{"formula": "Hf3ZrBi2P2", "sg": "P3m1", "case": "bismuth-site antimony (Sb_Bi) (next to 6 Hf), Sb doping level: 12.5%", "xc": "hybrid DFT (HSE06)", "density of states within about 0.4 eV of the Fermi level [states/eV per atom]": 0.229}
{"formula": "Y2AgAl8", "sg": "P4/mmm", "case": "neutral vacancy on the yttrium sublattice (V_Y), 33 atoms/cell", "xc": "DFT (r2SCAN)", "density of states within about 0.4 eV of the Fermi level [states/eV per atom]": 0.306}
{"formula": "PdAu2(11-20) surface", "sg": "R-3m", "case": "7.1-Å-thick slab", "xc": "hybrid DFT (HSE06)", "work function [eV]": 5.05}
{"formula": "Zn2SnSeS3", "sg": "Cm", "xc": "DFT (PBEsol)", "mean electron mass [electron masses]": 0.17}
{"formula": "Mg2TiSiN4", "sg": "Pmn21", "xc": "SCAN", "calculated widest gap near the Fermi level [eV]": 3.129, "calculated gap between filled and empty levels [eV]": 3.129}
{"formula": "CoAlCl6", "case": "Rh substituting for Co in a sheet, 1 in 4", "xc": "DFT (r2SCAN)", "electron affinity [eV]": 5.50}
{"formula": "chalcopyrite zinc silicon phosphide", "sg": "I-42d", "case": "zinc-site mercury (Hg_Zn), 1/10 substitution", "xc": "DFT (LDA)", "remark": "doubtful: it includes the strain energy of another functional's geometry", "substitution energy [eV]": 0.98}
{"formula": "Zn3STe2", "sg": "C222", "case": "neutral tellurium-on-zinc antisite defect (Te_Zn) (next to 2 S and 2 Te), 24 atoms/cell", "xc": "B3PW91", "calculated widest gap near the Fermi level [eV]": 1.355, "calculated gap between filled and empty levels [eV]": 1.355}